Calculated properties

formula, symmetry, case, theory, calculated smallest direct gap [eV]
Al2MgGeN4, #121, -, B3LYP, 5.231
ZnCd2SeTe2, #119, +1.2% [001]/[100] shear strain, mTASK, 2.025
ZnAg2SiS2Te2, #42, -, TASK, 1.134
ZrHf2S2Se4, #12, -2% (001) biaxial strain, DD-RSH-CAM, 1.370